Relaxed structures from a DFT study of Mo on Hf's site in free-standing monolayer 1T-HfSe2

They can include metastable forms and reference structures, such as a clean host or a free molecule. Learned potentials proposed many of the starting structures, and made any amorphous part.

A slab (Hf35MoSe72, charge +1, net moment 1 μB), relaxed in HSE06:
108
Lattice="22.623 0 0 -11.3115 19.5921 0 0 0 19" pbc="T T F"
Se 1.834 1.051 7.917
Se 5.654 1.089 7.916
Se 9.43 1.089 7.938
Se 13.211 1.086 7.95
Se -0.012 4.339 7.926
Se 3.763 4.345 7.922
Se 18.869 4.333 7.947
Se 7.543 4.354 7.934
Se 11.318 4.355 7.945
Se 15.094 4.35 7.949
Se -1.884 7.61 7.941
Se 1.881 7.614 7.935
Se 5.656 7.619 7.94
Se 9.43 7.623 7.945
Se 16.972 7.618 7.946
Se -3.773 10.883 7.941
Se 0.001 10.883 7.939
Se 3.772 10.887 7.942
Se 15.075 10.899 7.946
Se -5.664 14.154 7.94
Se -1.885 14.153 7.938
Se 1.891 14.153 7.945
Se 13.176 14.184 7.944
Se -7.561 17.405 7.922
Se -3.772 17.417 7.93
Se 0.006 17.416 7.942
Se 20.808 1.038 7.978
Se 16.998 1.075 7.964
Se 13.202 7.623 7.951
Se 7.543 10.893 7.951
Se 11.313 10.897 7.952
Se 5.664 14.162 7.955
Se 9.428 14.177 7.969
Se 3.788 17.417 7.954
Se 7.569 17.426 7.967
Se 11.287 17.495 7.965
Hf 3.728 0.011 9.442
Hf 7.529 0.003 9.49
Hf 11.315 0.001 9.5
Hf 15.103 -0.001 9.514
Hf -1.862 3.225 9.504
Hf 1.86 3.217 9.463
Hf 5.645 3.261 9.476
Hf 9.425 3.262 9.496
Hf 13.203 3.261 9.504
Hf 16.98 3.254 9.505
Hf -3.76 6.513 9.502
Hf 0.004 6.514 9.498
Hf 3.761 6.512 9.488
Hf 7.536 6.529 9.496
Hf 11.313 6.529 9.505
Hf 15.086 6.527 9.507
Hf -5.652 9.79 9.501
Hf -1.884 9.791 9.496
Hf 1.886 9.788 9.498
Hf 5.653 9.793 9.501
Hf 9.422 9.797 9.504
Hf 13.193 9.801 9.51
Hf -7.541 13.062 9.501
Hf -3.772 13.067 9.492
Hf 0.001 13.059 9.497
Hf 3.774 13.061 9.505
Hf 7.545 13.073 9.511
Hf 11.296 13.072 9.513
Hf -9.43 16.334 9.499
Hf -5.657 16.346 9.489
Hf -1.884 16.331 9.497
Hf 1.889 16.33 9.505
Hf 5.664 16.334 9.524
Mo -11.285 19.543 9.5
Hf 7.594 19.59 9.541
Hf 9.437 16.368 9.555
Se 0.01 2.091 11.025
Se 3.748 2.155 11.033
Se 7.526 2.176 11.046
Se 1.883 5.409 11.038
Se 5.646 5.428 11.047
Se -3.782 15.243 11.05
Se -5.682 18.516 11.031
Se -9.485 18.566 11.036
Se 11.309 2.176 11.059
Se 15.088 2.178 11.067
Se 18.869 2.179 11.078
Se -1.875 5.419 11.057
Se 9.421 5.439 11.056
Se 13.198 5.441 11.063
Se 16.974 5.437 11.062
Se -3.771 8.703 11.057
Se -0.003 8.696 11.053
Se 3.766 8.695 11.052
Se 7.537 8.703 11.06
Se 11.308 8.709 11.064
Se 15.084 8.709 11.062
Se -5.665 11.987 11.056
Se -1.891 11.971 11.052
Se 1.881 11.968 11.057
Se 5.653 11.97 11.063
Se 9.425 11.976 11.071
Se 13.197 11.983 11.062
Se -0.005 15.237 11.057
Se 3.77 15.237 11.067
Se 7.541 15.24 11.084
Se -7.561 15.274 11.056
Se 11.331 15.253 11.078
Se -1.894 18.506 11.05
Se 1.886 18.504 11.062
Se 5.667 18.505 11.08
Se 9.485 18.527 11.084
